First-principles data

Q: What does r2SCAN+rVV10 give for HCl adsorbed on hydroxylated monoclinic HfO2(-111), with 2.3 terminal OH, 2.3 bridging OH and 2.3 H2O per nm² (coverage 0.76 per nm², reacted: split into Cl (on Hf) and H (on O), 1 Cl-H bond opened) (remark: not checked against measurements; other products may be lower)?
A: The reactive chemisorption energy, gas-phase reference (negative = exothermic) is -1.73 eV.

Task: estimate the rev-vdW-DF2//r2SCAN+rVV10 result for NH2 adsorbed on α-cristobalite SiO2(101) with 2.4 OSiMe3 and 2.4 OH per nm² (coverage 0.61 per nm², reacted: its N on 1 Si, CH3 came loose from the slab, and in the surface 1 Si-C bond opened) (remark: not checked against measurements; one of several forms of this termination; other products may be lower).
Answer: reactive chemisorption energy, gas-phase reference (negative = exothermic) -0.91 eV

Q: What does r2SCAN+rVV10 give for MeOH adsorbed on amorphous InGaZnO4 with 6.9 OH per nm² (coverage 0.86 per nm², reacted: split into CH3O (on Ga) and H (on O), 1 O-H bond opened) (remark: not checked against measurements; one small patch, and a learned potential made the glass; the surface is metastable, as it has a lower form; other products may be lower)?
A: The reactive chemisorption energy, gas-phase reference (negative = exothermic) is -1.23 eV.

Q: What does r2SCAN+rVV10 give for Sn(NMe2)4 adsorbed on Si(100)-(2×1), with one OH and one H on each dimer, and every OH on the same side of the row (coverage 0.85 per nm², reacted: split into SnC6H19N3 (with H from the surface, on Si) and C2H6N (on Si), 1 Sn-N bond opened) (remark: not checked against measurements; other products may be lower)?
A: The reactive chemisorption energy, gas-phase reference (negative = exothermic) is -1.59 eV.

Q: What does r2SCAN+rVV10 give for Cr(CO)6 adsorbed on bare Rh(111) (coverage 1.01 per nm², reacted: split into CrC4O4 (on Rh) and 2 × CO (on Rh), 2 Cr-C bonds opened) (remark: this method missed its lab check; other products may be lower)?
A: The reactive chemisorption energy, gas-phase reference (negative = exothermic) is -4.52 eV.

Q: What does r2SCAN+rVV10 give for SiH3(NEt2) adsorbed on Ir(111), with a quarter layer of O in fcc hollows (2×2) (coverage 0.98 per nm², reacted: split into SiC4H11N (on Ir and O), OH (with O from the surface, unbound) and H (on Ir), 2 Si-H bonds opened) (remark: not checked against measurements; other products may be lower)?
A: The reactive chemisorption energy, gas-phase reference (negative = exothermic) is -4.69 eV.

Task: estimate the r2SCAN+rVV10 result for hexafluorobutadiene adsorbed on bare TiN(100) (coverage 0.86 per nm², reacted: split into C4F5 (on Ti) and F (on Ti), 1 C-F bond opened) (remark: this method missed its lab check; other products may be lower).
Answer: reactive chemisorption energy, gas-phase reference (negative = exothermic) -4.10 eV

Q: What does rev-vdW-DF2//r2SCAN+rVV10 give for BCl3 adsorbate on a bare β-Ga2O3(010) slab (coverage 0.73 per nm², reacted: split into BCl2 (on Ga and O) and Cl (on Ga), 1 B-Cl bond opened) (remark: not checked against measurements; the surface is metastable, as it has a lower form; other products may be lower)?
A: The reactive chemisorption energy, gas-phase reference (negative = exothermic) is -3.73 eV.

Q: What does r2SCAN+rVV10 give for SiH2Cl2 on clean Ti(0001) (coverage 0.84 per nm², reacted: split into SiH (on Ti), H (on Ti) and 2 × Cl (on Ti), 1 Si-H and 2 Si-Cl bonds opened) (remark: this method missed its lab check; the slab's magnetism is unchecked; the slab's magnetism is probably much exaggerated)?
A: The reactive chemisorption energy, gas-phase reference (negative = exothermic) is -6.51 eV.

Q: What does RPBE-D3//r2SCAN+rVV10 give for adsorbed HF on a bare monoclinic ZrO2 (001) surface (coverage 0.93 per nm², reacted: split into F (on Zr) and H (on O), 1 F-H bond opened) (remark: not checked against measurements; the surface is metastable, as it has a lower form)?
A: The reactive chemisorption energy, gas-phase reference (negative = exothermic) is -2.45 eV.

Task: estimate the r2SCAN+rVV10 result for SiH2 adsorbed on amorphous Al2O3 with 7.2 OH per nm² (coverage 0.90 per nm², reacted: SiOH3 (with OH from the surface, on Al)) (remark: not checked against measurements; one small patch, and a learned potential made the glass; the surface is metastable, as it has a lower form; other products may be lower).
Answer: reactive chemisorption energy, gas-phase reference (negative = exothermic) -2.37 eV

Task: estimate the r2SCAN+rVV10 result for SiHMe3 adsorbed on bare cubic TaN(100), distorted (coverage 0.65 per nm², reacted: split into SiC3H9 (on N) and H (on Ta), 1 Si-H bond opened) (remark: this method missed its lab check; the thin slab distorts; the surface is metastable, as it has a lower form; other products may be lower).
Answer: reactive chemisorption energy, gas-phase reference (negative = exothermic) -1.40 eV

Task: estimate the HSE06-D3//r2SCAN+rVV10 result for O2 adsorbed on Ge(100)-(2×1), with one OH and one H on each dimer, and every OH on the same side of the row (coverage 0.78 per nm², reacted: 2 of its O on 1 Ge, inserted into a surface bond, and in the surface 1 Ge-Ge bond opened) (remark: not checked against measurements; other products may be lower).
Answer: reactive chemisorption energy, gas-phase reference (negative = exothermic) -1.35 eV

Task: estimate the rev-vdW-DF2 result for Sn(NMe2)4 adsorbed on Ru(0001), with a quarter layer of O in hcp hollows (2×2) (coverage 0.99 per nm², reacted: split into SnC6H18N3 (on Ru) and C2H6N (on Ru), 1 Sn-N bond opened) (remark: not checked against measurements; other products may be lower).
Answer: reactive chemisorption energy, gas-phase reference (negative = exothermic) -3.48 eV

Task: estimate the r2SCAN+rVV10 result for CF3COOH adsorbate on NH2/NH-terminated β-Si3N4(0001) (6.0 NH2 nm⁻², 6.0 NH nm⁻²) (coverage 0.67 per nm², reacted: split into C2O2F3 (unbound) and H (on N), 1 O-H bond opened) (remark: not checked against measurements).
Answer: reactive chemisorption energy, gas-phase reference (negative = exothermic) -1.23 eV

Q: What does r2SCAN+rVV10 give for ZrCp(NMe2)3 adsorbed on bare rutile TiO2(110) (coverage 0.87 per nm², reacted: split into ZrC9H17N2 (on O and Ti) and C2H6N (on Ti), 1 Zr-N bond opened) (remark: not checked against measurements; depends on the slab's thickness; other products may be lower)?
A: The reactive chemisorption energy, gas-phase reference (negative = exothermic) is -4.28 eV.